At the DFT (PBEsol) level, Ta3W (P4/mmm) shows an elastic Debye temperature θD of 265.1 K.
According to rev-vdW-DF2, a (001) film of Hf4VC5 (about 11 Å thick ({100} on the underlying cubic axes), with Ge for the outermost C) has a density of states within about 0.2 eV of the Fermi energy of 0.539 states/eV per atom.